We ran ωB97M-V//ωB97X-D3(BJ) on gas-phase cleavage of the Y⁺–Br bond in YBr⁺ to give Y⁺ and Br (remark: not checked against measurements; includes a large, rough spin-orbit shift; a ground state's spin is unsure; spin-contaminated) and found that its 0 K dissociation energy is 4.05 eV.

When the gas-phase dissociation Cu(acac)(OH2)⁻ (in loosely held pieces) → Cu(OH2)⁻ (as loosely held pieces) + acac (acac: acetylacetonato) is calculated with ωB97M-V//ωB97X-D3(BJ) (remark: not checked against measurements), the 0 K dissociation energy is 2.67 eV.

We ran ωB97M-V//ωB97X-D3(BJ) on the gas-phase dissociation InMeCl⁻ → InMe + Cl⁻ (remark: not checked against measurements) and found that its 0 K dissociation energy is 1.30 eV.

When the reaction Rh(CO)(PF₃)⁺(g) → Rh(CO)(g) + PF₃⁺(g) is calculated with ωB97M-V//ωB97X-D3(BJ) (remark: not checked against measurements), the 0 K dissociation energy is 5.17 eV.

When the unimolecular decomposition WOBr₄⁻ → O⁻ + WBr₄ in vacuum is calculated with ωB97M-V//ωB97X-D3(BJ) (remark: not checked against measurements; unsure, as CCSD(T) disagrees), the 0 K dissociation energy is 8.19 eV.

When the gas-phase dissociation SiH(NHtBu)2⁻ → SiH(NHtBu)⁻ + NHtBu is calculated with ωB97M-V//ωB97X-D3(BJ) (remark: not checked against measurements), the 0 K dissociation energy is 3.55 eV.

When the gas-phase dissociation Sn(iPr)⁻ → Sn⁻ + iPr is calculated with ωB97M-V//ωB97X-D3(BJ) (remark: not checked against measurements), the 0 K dissociation energy is 1.69 eV.

We ran ωB97M-V//ωB97X-D3(BJ) on the gas-phase dissociation GaCl2(dmp)⁺ → GaCl(dmp) + Cl⁺ (dmp: 3-dimethylaminopropyl) (remark: not checked against measurements) and found that its 0 K dissociation energy is 9.14 eV.

We ran ωB97M-V//ωB97X-D3(BJ) on the unimolecular decomposition CCl₃O⁻ → O⁻ + CCl₃ in vacuum (parent molecule: trichloromethoxy radical) (remark: not checked against measurements) and found that its 0 K dissociation energy is 7.00 eV.

We ran ωB97M-V//ωB97X-D3(BJ) on gas-phase cleavage of the Hf⁺–Cl bond in HfCl⁺ to give Hf⁺ and Cl (remark: not checked against measurements; includes a large, rough spin-orbit shift; spin-contaminated; an atom's spin-orbit lowering may be too small) and found that its 0 K dissociation energy is 4.55 eV.

When the gas-phase dissociation ReI5⁻ → ReI4⁻ + I is calculated with ωB97M-V//ωB97X-D3(BJ) (remark: not checked against measurements; far from the other functionals), the 0 K dissociation energy is 1.62 eV.

We ran ωB97M-V//ωB97X-D3(BJ) on removal of one neutral chlorine atom from gaseous TiCl₃(NH₂)⁻ to leave TiCl₂(NH₂)⁻ (remark: not checked against measurements; unsure, as CCSD(T) disagrees) and found that its 0 K dissociation energy is 4.93 eV.

When the reaction SnCl₂(OH)⁺(g) → SnCl(OH)(g) + Cl⁺(g) is calculated with ωB97M-V//ωB97X-D3(BJ) (remark: not checked against measurements), the 0 K dissociation energy is 6.27 eV.

We ran ωB97M-V//ωB97X-D3(BJ) on the gas-phase dissociation IrF2(NH2)⁺ → IrF(NH2)⁺ + F (remark: not checked against measurements) and found that its 0 K dissociation energy is 3.76 eV.

When the gas-phase dissociation SiMe3(SH)⁺ → SiMe3⁺ + SH is calculated with ωB97M-V//ωB97X-D3(BJ) (remark: not checked against measurements), the 0 K dissociation energy is 1.18 eV.

We ran ωB97M-V//ωB97X-D3(BJ) on B⁻ formation from gas-phase BI⁻ by iodine atom loss (remark: not checked against measurements) and found that its 0 K dissociation energy is 3.58 eV.